Computed values

* freestanding (-101)-oriented monoclinic Hf0.5Zr0.5O2 (P21/c) thin film with a thickness of 8 cation layers, Hf planes alternating with Zr planes, NH3 coverage: 1 per 35 Å² cell on each face: one-shot HSE06 on r2SCAN+rVV10 orbitals and geometries (remark: not checked against measurements; the lowest empty level may be a vacuum state; sensitive to the arrangement of H; the k-mesh can miss a band edge) electron affinity (mean of both faces) 0.65 eV, calculated band gap (counting any surface states) 4.50 eV
* α-quartz SiO2 (P3221), Al on Si's site next to F on O's site, charge +1, spin 1/2, about C1 symmetry, nucleus: O with 2 Si at 1.60 to 1.63 Å, 2.53 Å from the atom with the most spin: r2SCAN on HSE06 geometries (remark: HSE06, which gave the structure, may spread the hole too far) quadrupole coupling eQVzz/h of ¹⁷O -4.34 MHz, net spin on the atom (in its Voronoi cell) 0.093 electrons
* wurtzite ZnO (No. 186), nitrogen at an interstitial site, Cs-symmetric defect, net charge 0: PBEsol at r2SCAN's lattice bond length N-O (at the defect) 1.363 Å
* amorphous InGaZnO4 (cooled at 270 K/ps), O atom (bonded to 1 In, 1 Ga and 1 Zn at 1.84 to 2.13 Å) (the higher in coupling of 2 such), defect-free, quenched sample 5: HSE06 on r2SCAN geometries (remark: such values missed their lab check; a learned potential made the glass) quadrupole coupling C_Q of ¹⁷O 5.76 MHz